First-principles data

Formula  Space group  Theory  Remark  Electron effective mass m* [m_0]
Tl2BaSe2O8  R-3m  HSE06  -  0.89
LiNO3  R-3c  SCAN  doubtful  3.85